BiGa2Sb (P-4m2) | r²SCAN | volume per atom: 30 Å³ per atom